Calculated properties

Calculations on Ir-on-Ir(111) thermal ALD with Ir[MeC(NMe)2](CO)2 and HCOOH half-cycles (doses: 10 Pa for 2 s then 100 Pa for 10 s, with 5 s purges, Me-amd: N,N'-dimethylacetamidinate) with a mean-field microkinetic model on rev-vdW-DF2 (worse than guessing on published processes) (remark: this model missed its lab check; the model has no sink for the precursor's carbon, so any that stays limits growth; by-products leave only because the model's crowding weakens their binding; unlimited, CVD-like growth from an endless supply of gas, with solid C favoured; not yet steady) yield a net Ir atom uptake per ALD cycle at 200 °C of 0.18 atoms/nm². Calculations on IrSi thermal ALD (Ir(CH2CHCH2)3 → SiH3N(CH3)2 pulse sequence) on IrSi(011) (Si-terminated, b < a < c) (doses: 10 Pa for 2 s then 100 Pa for 10 s, with 5 s purges) with a mean-field microkinetic model on r²SCAN+rVV10//rev-vdW-DF2 (worse than guessing on published processes) (remark: this model missed its lab check; growth from the precursor alone may be false; the model has no sink for the precursor's carbon, so any that stays limits growth; unlimited, CVD-like growth from an endless supply of gas, off the film's composition, with solid C favoured) yield a net Ir atom uptake per ALD cycle at 300 °C of 3.4 atoms/nm², a net Si atom uptake per ALD cycle at 300 °C of 5.7 atoms/nm², a net Ir atom uptake per ALD cycle at 400 °C of 52 atoms/nm² and a net Si atom uptake per ALD cycle at 400 °C of 87 atoms/nm².